Calculations on the gas-phase ion-pair formation e⁻ + GaMe(OMe)2 → Ga(OMe)2⁺ + CH3⁻ + e⁻ with PBE0-D3(BJ)//ωB97X-D3(BJ) (remark: not checked against measurements) yield a thermochemical threshold energy at 0 K of 10.64 eV. With ωB97M-V//ωB97X-D3(BJ), we obtain for the gas-phase ion-pair formation e⁻ + YCl2(SMe) → YCl(SMe)⁺ + Cl⁻ + e⁻ (remark: not checked against measurements) a thermochemical threshold energy at 0 K of 7.95 eV. With CCSD(T)//ωB97X-D3(BJ), we obtain for the electron-impact fragmentation of Co(C2H4)2 gas into the anion Co(C2H4)⁻ and the cation C2H4⁺ (remark: not checked against measurements; a ground state's spin is unsure) a thermochemical threshold energy at 0 K of 11.87 eV. With CCSD(T)//ωB97X-D3(BJ), we obtain for the gas-phase dissociative electron attachment e⁻ + Te(tBu) → Te + tBu⁻ (remark: not checked against measurements) a thermochemical threshold energy at 0 K of 2.01 eV. With B2GP-PLYP-D3(BJ)//ωB97X-D3(BJ), we obtain for the gas-phase dissociative ionization e⁻ + Et2O → CH3CH2OCH2 + CH3⁺ + 2 e⁻ (parent molecule: diethyl ether) (remark: this method's mean absolute error is over its lab check's limit) a thermochemical threshold energy at 0 K of 13.34 eV. With B2GP-PLYP-D3(BJ)//ωB97X-D3(BJ), we obtain for the gas-phase dissociative ionization e⁻ + Ru(OMe)2 → Ru(OMe)⁺ + OCH3 + 2 e⁻ (remark: not checked against measurements) a thermochemical threshold energy at 0 K of 10.72 eV. With B2GP-PLYP-D3(BJ)//ωB97X-D3(BJ), we obtain for the dissociative attachment process e + GeCl2Br → Cl⁻ + GeClBr in the gas phase (remark: not checked against measurements) a thermochemical threshold energy at 0 K of -1.54 eV. Calculations on the gas-phase ion-pair formation e⁻ + TiCpH → TiH⁺ + Cp⁻ + e⁻ with ωB97M-V//ωB97X-D3(BJ) (remark: not checked against measurements; unsure, as CCSD(T) disagrees) yield a thermochemical threshold energy at 0 K of 9.09 eV. Calculations on the gas-phase dissociative ionization e⁻ + GeEt3 → GeEt2 + C2H5⁺ + 2 e⁻ with CCSD(T)//ωB97X-D3(BJ) (remark: not checked against measurements) yield a thermochemical threshold energy at 0 K of 10.06 eV. Calculations on the gas-phase ion-pair formation e⁻ + Te(tBu)F → TeF⁻ + tBu⁺ + e⁻ with ωB97M-V//ωB97X-D3(BJ) (remark: not checked against measurements) yield a thermochemical threshold energy at 0 K of 6.59 eV. With CCSD(T)//ωB97X-D3(BJ), we obtain for NH2⁻ formation from gaseous B(NH2)3 by electron-induced ion-pair dissociation, leaving B(NH2)2⁺ (remark: not checked against measurements) a thermochemical threshold energy at 0 K of 10.44 eV. Calculations on the gas-phase DEA channel GeCl2(OH) + e⁻ → GeCl2 + OH⁻ with CCSD(T)//ωB97X-D3(BJ) (remark: not checked against measurements) yield a thermochemical threshold energy at 0 K of 0.44 eV. With ωB97M-V//ωB97X-D3(BJ), we obtain for the gas-phase dissociative electron attachment e⁻ + InMeEt → InMe + C2H5⁻ (remark: not checked against measurements) a thermochemical threshold energy at 0 K of 1.13 eV. With PBE0-D3(BJ)//ωB97X-D3(BJ), we obtain for the dissociative attachment process e + RuHCl → H⁻ + RuCl in the gas phase (remark: not checked against measurements; a ground state's spin is unsure) a thermochemical threshold energy at 0 K of 1.77 eV. Calculations on the EI fragmentation of gaseous B(CO) to B⁺ (B(CO) + e⁻ → B⁺ + CO + 2e⁻) with B2GP-PLYP-D3(BJ)//ωB97X-D3(BJ) (remark: not checked against measurements) yield a thermochemical threshold energy at 0 K of 9.46 eV. Calculations on the gas-phase DEA channel SiF(NH2)3 + e⁻ → SiF(NH2)2 + NH2⁻ with ωB97M-V//ωB97X-D3(BJ) (remark: not checked against measurements) yield a thermochemical threshold energy at 0 K of 4.30 eV.